Computed values

Q: What does Boltzmann equation in the hybrid HSE06 give for ErCu3FeTi3O12 [R-3] (temperature: 300) (remark: without scattering by spins)?
A: The κl,avg (HSE06, T = 300 K) is 2.32 W/(m K), the smallest eigenvalue of κ_lat (HSE06, phonon BTE, T = 300 K) is 2.21 W/(m K) and the κL anisotropy (max/min) at 300 K from the HSE06 phonon BTE is 1.07.

Task: estimate the Boltzmann equation in the hybrid HSE06 result for monoclinic LuCu₂O₄ [C2/c] (temperature: 300) (remark: without scattering by spins).
Answer: κl,avg (HSE06, T = 300 K) 12.28 W/(m K), smallest eigenvalue of κ_lat (HSE06, phonon BTE, T = 300 K) 11.03 W/(m K) and κL anisotropy (max/min) at 300 K from the HSE06 phonon BTE 1.26